{"formula": "RhAuIn4", "case": "(101) film, about 7 Å thick ({111} on the underlying cubic axes), with Ga for the outermost In", "xc": "r²SCAN", "remark": "doubtful", "average DOS within approximately ±0.2 eV of the Fermi level [states/eV per atom]": 0.596}
{"formula": "Sr₄Ca₃Au₂(0 1 0) surface", "sg": "C2/m", "case": "thickness t = 6.2 Å", "xc": "BEEF-vdW", "average DOS within approximately ±0.2 eV of the Fermi level [states/eV per atom]": 0.993}